First-principles data

Q: What does DFT (LDA) give for the Li3PS4 (100) surface (I-42m) (slab thickness = 5.6 Å) (remark: doubtful: it includes the strain energy of another functional's geometry)?
A: The surface energy γ is 0.59 J/m^2.

Task: estimate the DFT-PBEsol result for the AuAg (010) surface (Pmmn) (slab thickness = 8.1 Å).
Answer: surface energy γ 1.14 J/m^2